{"formula": "Cs2Be2Br3Cl3", "sg": "P1", "xc": "AM05", "mean electron mass [electron masses]": 0.38}